Calculated properties

1. gaseous NH2OH, name: hydroxylamine: CCSD(T)//ωB97X-D3(BJ) vertical ionisation energy (VIE) 10.68 eV, adiabatic ionisation potential (AIP) 9.19 eV
2. a-InGaZnO₄ at a low density of 5.53 g/cm³, O atom (bonded to 3 In; to 4 In without the defect; 2.38 Å from the defect) at an O vacancy (charge 0; the missing O was bonded to 3 In and 1 Ga; nearest metals In at 1.7 Å, Ga at 1.8 Å, In at 2.4 Å, In at 2.6 Å and Zn at 3.3 Å): HSE06 on r2SCAN geometries (remark: such values missed their lab check; a learned potential made the glass) ¹⁷O quadrupolar coupling constant C_Q 4.80 MHz
3. dissociative electron ionisation of an isolated TeO(OH) molecule into TeO⁺, neutral OH and 2 outgoing electrons: CCSD(T)//ωB97X-D3(BJ) (remark: not checked against measurements) thermodynamic threshold (T = 0 K) 11.93 eV
4. tetragonal (P42/nmc) Hf0.5Zr0.5O2 with Zn on 3.12% of the cation sites and compensating vacancies on 1.56% of the O sites, clamped to the polar phase's (001) plane at +2% biaxial strain, in its own lowest orientation, one quasi-random Zr16Hf15ZnO63 cell: r2SCAN+rVV10 (remark: the tetragonal cell is distorted, and is tetragonal only on average) crystal volume per cation-sublattice site 34.54 Å3, half the trace of the in-plane stress tensor (tensile positive) 6.8 GPa
5. amorphous In-Ga-Zn oxide (In:Ga:Zn = 1:2:1), Ga atom (with a share of the trapped electrons; neighbours O at 1.88, 1.90 and 1.94 Å; nearest metal Ga at 2.52 Å; 1.66 Å from the defect) at an O vacancy (charge 0; the missing O was bonded to 3 Ga; nearest metals Ga at 1.5 Å, Ga at 1.7 Å, Ga at 2.6 Å, Ga at 3.4 Å and Zn at 3.4 Å): LAK on r2SCAN geometries (remark: such values missed their lab check; a learned potential made the glass) ⁷¹Ga quadrupole coupling C_Q (eQV_zz/h) -22.5 MHz, EFG asymmetry parameter η 0.62
6. Si(100)-(2×1) with F-saturated dimers (1 F on each dimer Si), one impact of a neutral 15 eV Ar atom, incident along the normal, aimed at a point 0.1 Å from the highest atom, which is F, on a line that passes 0.11 Å from F 1.5 Å above the top and 0.60 Å from Si at the top, slab at 0 K, at the moment of the greatest force on the projectile: r2SCAN meta-GGA (remark: not checked against measurements; one trajectory, not a mean) potential energy referenced to the undisturbed surface and a distant projectile 6.58 eV
7. orthorhombic yttrium tritelluride (space group Cmcm, no. 63), after r2SCAN structural relaxation, unit cell with a < c < b: HSE06 + Boltzmann transport with a constant mean free path (remark: the same calculation in r2SCAN missed its lab check; without dispersion, so weakly bound layers or chains may lie too far apart; so anisotropic that a polycrystal's value can lie far from the mean; numerically unsure, as it hardly conducts in one direction) low-field Hall coefficient R0 for H ∥ a at T = 295 K -2.97 ×10⁻¹⁰ m³/C, ordinary RH (B ∥ b, B → 0, 295 K) 0.019 ×10⁻¹⁰ m³/C, low-field ordinary Hall coeff. (295 K, B ∥ c, n-type negative) -7.03 ×10⁻¹⁰ m³/C, orientation-averaged normal Hall coefficient at 295 K (low field, negative for n-type conduction) -3.33 ×10⁻¹⁰ m³/C
8. Ta2N (space group P-3m1), randomly placed H atoms on N sites, 6.1 per 100 lattice sites, or 18% of the N sites: DFT (PBEsol) typical nearest-neighbor distance d(H–H) 2.99 angstrom, typical nearest-neighbor distance from H to N 3.02 angstrom, typical nearest-neighbor distance from H to Ta 2.13 angstrom, typical nearest-neighbor distance d(N–N) 3.04 angstrom, typical nearest-neighbor distance from N to Ta 2.14 angstrom, typical nearest-neighbor distance d(Ta–Ta) 2.95 angstrom
9. clean Ge(001)-2x1, reaction Ge2H6(g) → GeH3* + GeH3* (dissociative adsorption; the two halves go to facing atoms of two dimer rows) at whichever two nearby dimer atoms give the lowest path (bare Ge and bare Ge), slab model with a 2.56 nm² lateral cell: transition-state theory on r2SCAN+rVV10 (remark: this method missed its lab check on barriers) log10 of the number of barrier crossings per second per free site from the gas at 1 Torr, 300 °C 1.1, log10 of the number of barrier crossings per second per free site from the gas at 1 Torr, 400 °C 1.2, log10 of the number of barrier crossings per second per free site from the gas at 1 Torr, 500 °C 1.2, log10[k(300 °C)/s⁻¹], starting from the adsorbed state 7.1, log10[k(400 °C)/s⁻¹], starting from the adsorbed state 7.9, log10[k(500 °C)/s⁻¹], starting from the adsorbed state 8.4
10. bare C54-TiSi2(001), surface Ti atom (bonded to H and 8 Si; level with the adsorbate-free surface's top heavy atom) beside adsorbed atomic H, coverage 0.64 per nm²: r2SCAN ΔSCF on r2SCAN+rVV10 geometries (remark: its lab check passed, but had no case like this; the thin slab distorts; the surface is metastable, as it has a lower form; its calibration, in a metal, may not carry over) Ti 2p3/2 XPS peak position on a Fermi-referenced binding-energy scale calibrated with one measured line 453.86 eV
11. bare Ru(0001), reaction [C4H9S]* + Ru(EtCp)(dmpd) → dmpd* + [C4H9S]Ru(EtCp) (Ru(EtCp)(dmpd) = (2,4-dimethylpentadienyl)(ethylcyclopentadienyl)ruthenium) at a full inhibitor layer of butanethiol (bound by BuSH → C4H9S* + ½ H2; 5.7 per nm²), 1.57 nm² cell: optB88-vdW//r2SCAN+rVV10 (remark: not checked against measurements; from a constrained structure, not a true saddle) transition-state energy relative to the separated reactants 6.65 eV, activation energy from the adsorbed state 7.35 eV
12. In/Ta co-substituted Pca2₁ Hf₀.₅Zr₀.₅O₂ (In on 6.25% of cation sites, Ta on 6.25% of cation sites), at zero stress, one Hf₁₄Zr₁₄In₂Ta₂O₆₄ SQS realization, spatially uniform switching, roles of polar and spacer layers exchanged: r2SCAN+rVV10 (remark: not checked against measurements; another path to the same state is lower) activation barrier for ferroelectric switching 81.5 meV per formula unit
13. gas-phase dissociation Zn(tBu)⁺ → Zn + tBu⁺: ωB97M-V//ωB97X-D3(BJ) (remark: not checked against measurements; unsure, as CCSD(T) disagrees) D(0 K) 0.22 eV
14. amorphous oxide of Ga and Zn in the atomic ratio 1:2, O atom (bonded to 4 Zn; 3.61 Å from the defect) at interstitial H (charge -1; as a hydroxyl; nearest metals Zn at 2.5 Å, Zn at 2.7 Å, Zn at 2.8 Å, Ga at 2.9 Å and Ga at 3.0 Å): HSE06 on r2SCAN geometries (remark: such values missed their lab check; a learned potential made the glass; it may ionize in a larger cell; metals trap two of the electrons, and in HSE06 such forms are almost never as stable as charge +1) ¹⁷O quadrupolar coupling constant C_Q 1.69 MHz
15. EtCp-covered Ir(111) surface (1.2 ligands/nm²) with one O adatom added, slab area 1.61 × 10⁻¹⁴ cm² per cell: rev-vdW-DF2 d_min(O–Ir), adsorbate O to surface Ir 2.05 angstrom
16. Sn-doped polar orthorhombic ZrO₂ (Pca2₁) with Sn on 6.25% of cation sites, 0 GPa, Zr₃₀Sn₂O₆₄ quasirandom supercell, single configuration, single domain, 1-axis on the long axis, 3-axis on the polarization vector as defined from cubic fluorite: DFT (PBEsol) (remark: not checked against measurements) piezoelectric stress constant e33 -1.87 C m⁻², piezoelectric stress constant e31 -2.19 C m⁻², piezoelectric stress constant e32 -2.00 C m⁻², piezoelectric stress constant e15 -0.34 C m⁻², piezoelectric stress constant e24 0.67 C m⁻²